DFT results

PET-OMat-S (machine-learned potential) predicts that SnWSe4 [C2/m] (remark: doubtful: it includes the strain energy of another functional's geometry) has a formation enthalpy of -0.3 eV atom⁻¹.

RPA@r2SCAN predicts that barium digermanide (BaGe₂) [P6/mmm, No. 191] has a formation enthalpy of -0.5 eV atom⁻¹.

rVV10 gives ZnSn₃O₄ [I4mm, No. 107] a formation enthalpy of -1.4 eV atom⁻¹.

GGA-PBEsol gives BaIrGeO₆ [P312, No. 149] (remark: doubtful) a formation enthalpy of -1.6 eV atom⁻¹.